First-principles data

With r²SCAN, we obtain for LaMgIrIn$_{3}$ (Pmma, orthorhombic) a formation energy per atom of -0.6 eV per atom.
With r²SCAN, we obtain for MgPt(BO$_{3}$)$_{2}$ (R$\bar{3}$, rhombohedral) a stiffness coefficient c$_{11}$ of 370 GPa, a stiffness coefficient c$_{12}$ of 115 GPa, a stiffness coefficient c$_{13}$ of 97.9 GPa, a stiffness coefficient c$_{33}$ of 197 GPa, a stiffness coefficient c$_{44}$ of 80.6 GPa and a stiffness coefficient c$_{14}$ of 33.7 GPa.